Computed values

Compound & Symmetry & Method & Density of states within about 0.4 eV of the Fermi level [states/eV per atom] \\
\hline
monoclinic Ag$_{4}$SeS$_{3}$ & Pm, No. 6 & r²SCAN-L & 0.403 \\